First-principles data

Task: estimate the r²SCAN result for the (11-20) surface of Rb6Ba2CaI12 in R-3.
Answer: surface energy per unit area 0.1 J m-2

Task: estimate the r²SCAN result for a Fe3 Sc1 Si1 Ti1(11-22) slab in P63mc.
Answer: surface energy per unit area 2.2 J m-2

Task: estimate the r²SCAN result for a fluorite-type CoSi2(110) slab in Fm-3m (without spin polarization).
Answer: surface energy per unit area 2.0 J m-2

Task: estimate the r²SCAN result for an Al1 Hf3 Mn1 O1 Ru1(100) slab in F-43m.
Answer: surface energy per unit area 2.2 J m-2

Q: What does r²SCAN give for a Ge1 Li2 S3(010) slab in Cmc21?
A: The surface energy per unit area is 0.4 J m-2.

Q: What does r²SCAN give for a B2 S1(105) slab in I41/amd (remark: may be polar)?
A: The surface energy per unit area is 1.8 J m-2.

Task: estimate the r²SCAN result for a B1 Co1 Mn1(100) slab in Pmma.
Answer: surface energy per unit area 2.9 J m-2

Q: What does r²SCAN give for a Fr2 Te1(110) slab in Fm-3m?
A: The surface energy per unit area is 0.2 J m-2.

Q: What does r²SCAN give for a Mn1 O8 Tc3(111) slab in P2?
A: The surface energy per unit area is 1.3 J m-2.

Task: estimate the r²SCAN result for the (001) surface of GeTc2O6 in P42/mnm.
Answer: surface energy per unit area 1.8 J m-2

Task: estimate the r²SCAN+rVV10 result for a Ca3 Pb2 Po6 Sn2 Sr1 Te2(100) slab in Fmmm (remark: may be polar).
Answer: surface energy per unit area 0.4 J m-2

Q: What does r²SCAN+rVV10 give for a Ga1 In1 Se2(0001) slab in R3m?
A: The surface energy per unit area is 0.1 J m-2.

Task: estimate the r²SCAN result for a Cr4 Ni1 Te8 Zn1(311) slab in F-43m.
Answer: surface energy per unit area 0.6 J m-2

Q: What does r²SCAN+rVV10 give for a Ba5 Bi2 O2(210) slab in P4/mmm?
A: The surface energy per unit area is 0.6 J m-2.

Q: What does r²SCAN give for a Bi1 O6 Os1 Ti1(001) slab in P21 (remark: may be polar)?
A: The surface energy per unit area is 0.8 J m-2.

Q: What does PBEsol give for the (110) surface of Pt2Al3Si in Pn-3m?
A: The surface energy per unit area is 1.6 J m-2.